First-principles data

With VASP (PBEsol), we obtain for the B-containing Σ = 5 (310) CSL boundary in Fe a solute segregation energy ΔE_seg of -2.68 eV per solute, a Rice–Wang embrittling potency of -1.16 eV per solute, an energy of segregation of the least tightly bound solute of -2.68 eV and a GB expansion of 0.377 angstrom.